{"compound": "GeNi₂PSr₂", "space_group": "Pnma, #62", "method": "r²SCAN+rVV10", "mass density [g/cm³]": 5.27, "formation energy ΔEcp relative to the most competing phases [meV per atom]": 79, "E_coh [eV atom⁻¹]": 4.25, "DOS at the Fermi level [per eV per atom]": 0.68}
{"compound": "Cl₁₁Cu₂Na₇", "space_group": "P-1, #2", "method": "r²SCAN", "largest atomic magnetic moment [Bohr magnetons]": 0.57, "magnetic polarization J [T]": 0.00, "lowest energy among non-FM spin configurations, referenced to FM [meV per magnetic atom]": -4}
{"compound": "Ni3SiAs5", "space_group": "P2/m", "method": "r²SCAN", "formation energy [eV atom⁻¹]": -0.23}
{"compound": "Sc4(SO3)(SO4)5", "space_group": "P1", "method": "r²SCAN", "mass density [g/cm³]": 2.59, "E_coh [eV atom⁻¹]": 5.22}
{"compound": "Ca₂GeIr₂", "space_group": "Immm, #71", "method": "r²SCAN", "mass density [g/cm³]": 8.75, "formation energy ΔEcp relative to the most competing phases [meV per atom]": 73, "E_coh [eV atom⁻¹]": 5.10, "DOS at the Fermi level [per eV per atom]": 0.53}
{"compound": "AgBr₆CeK₂", "space_group": "Fm-3m, #225", "method": "r²SCAN", "formation energy [eV atom⁻¹]": -1.71}
{"compound": "EuLaO₆Ti₂", "space_group": "Imm2, #44", "method": "r²SCAN", "mass density [g/cm³]": 6.67, "formation energy ΔEcp relative to the most competing phases [meV per atom]": -14, "E_coh [eV atom⁻¹]": 6.76, "DOS at the Fermi level [per eV per atom]": 0.34}
{"compound": "AuLuPt", "space_group": "F-43m, #216", "method": "PBE", "formation energy [eV atom⁻¹]": -0.80}
{"compound": "BC₂CaSc", "space_group": "I4mm, #107", "system": "treated as non-magnetic", "method": "r²SCAN", "formation energy [eV atom⁻¹]": -0.38}
{"compound": "CMo₃", "space_group": "R-3c, #167", "method": "r²SCAN", "mass density [g/cm³]": 9.34, "formation energy ΔEcp relative to the most competing phases [meV per atom]": 91, "E_coh [eV atom⁻¹]": 6.13, "DOS at the Fermi level [per eV per atom]": 0.65}
{"compound": "CsMgBi", "space_group": "P63/mmc", "method": "PBE", "mass density [g/cm³]": 4.55, "formation energy ΔEcp relative to the most competing phases [meV per atom]": 111, "E_coh [eV atom⁻¹]": 1.96}
{"compound": "Cu₃FeS₄", "space_group": "P3m1, #156", "method": "PBE", "largest atomic magnetic moment [Bohr magnetons]": 2.89, "magnetic polarization J [T]": 0.00, "magnitude of the spin polarization at the Fermi level [%]": 0.0, "lowest energy among non-FM spin configurations, referenced to FM [meV per magnetic atom]": -183}
{"compound": "BeO₆P₂", "space_group": "I2₁2₁2₁, #24", "method": "PBE", "magnetic moment [μB per atom]": 0.00}
{"compound": "CoI₄Rb₂", "space_group": "P2₁/m, #11", "experiment": "density 4.02 g/cm³ (Sr2GeS4 type, single crystal, measured density)", "method": "r²SCAN+U", "mass density [g/cm³]": 3.91, "formation energy ΔEcp relative to the most competing phases [meV per atom]": -42}
{"compound": "Ba3In2O5Cl2", "space_group": "I4/mmm", "method": "PBE", "magnetic moment [μB per atom]": 0.00}
{"compound": "Al₂Mg₇O₁₀", "space_group": "C2/m, #12", "method": "r²SCANh", "formation energy [eV atom⁻¹]": -3.04}
{"compound": "Sr2Ru3O10", "space_group": "C2/m", "system": "no spin", "method": "PBE", "mass density [g/cm³]": 5.35, "E_coh [eV atom⁻¹]": 5.14, "DOS at the Fermi level [per eV per atom]": 0.33}
{"compound": "cubic double perovskite BiBr₆Cs₂In", "method": "r²SCAN+rVV10", "calculated bandgap [eV]": 0.51}
{"compound": "K2CoSe2", "space_group": "Immm", "method": "PBEsol", "remark": "the magnetic order is undecided", "largest atomic magnetic moment [Bohr magnetons]": 0.92, "magnetic polarization J [T]": 0.09, "magnitude of the spin polarization at the Fermi level [%]": 100, "lowest energy among non-FM spin configurations, referenced to FM [meV per magnetic atom]": 0.0}
{"compound": "Cs3PbF5", "space_group": "P63mc", "method": "r²SCAN", "formation energy [eV atom⁻¹]": -2.73}
{"compound": "CuScTe2", "space_group": "C2/m", "method": "r²SCAN", "V/N [Å^3/atom]": 25.6}
{"compound": "AlLiNiZr", "space_group": "F-43m, #216", "method": "PBE", "formation energy [eV atom⁻¹]": -0.51}
{"compound": "Br₆CdK₂Mg", "space_group": "P2₁/c, #14", "method": "r²SCAN", "V/N [Å^3/atom]": 29.5}
{"compound": "P", "space_group": "R-3m, #166", "experiment": "P (red, triclinic): formation enthalpy -17.6 kJ/mol, or -0.182 eV/atom (298 K)", "method": "optB86b-vdW", "formation energy [eV atom⁻¹]": 0.17}
{"compound": "Fr₄Po₂SeSn", "space_group": "Cm, #8", "method": "r²SCAN+rVV10", "magnetic moment [μB per atom]": 0.00}
{"compound": "U2N2Te", "space_group": "I4/mmm", "method": "r²SCAN+rVV10", "largest atomic magnetic moment [Bohr magnetons]": 1.58}
{"compound": "α-OSn", "space_group": "P4/nmm, #129", "experiment": "density 6.446 g/cm³ (tetragonal)", "method": "optB86b-vdW", "mass density [g/cm³]": 6.31, "formation energy ΔEcp relative to the most competing phases [meV per atom]": -31}
{"compound": "CsCl-type AlPt", "system": "treated as non-magnetic", "experiment": "AlPt (P213): formation enthalpy -47.95 kcal/mol, or -1.04 eV/atom (298 K)", "method": "r²SCAN", "formation energy [eV atom⁻¹]": -0.98}
{"compound": "A15 IrV₃", "method": "r²SCAN", "elastic shear modulus [GPa]": 134, "Young's modulus [GPa]": 343}
{"compound": "EuRuRhP2", "space_group": "I-4m2", "method": "r²SCAN", "magnetic moment [μB per atom]": 1.41}
{"compound": "AgBaF4", "space_group": "I4/mcm", "method": "HSE06", "calculated direct gap Eg^dir [eV]": 3.17}
{"compound": "CsPt2P", "space_group": "P4/nmm", "method": "r²SCAN", "magnetic moment [μB per atom]": 0.00}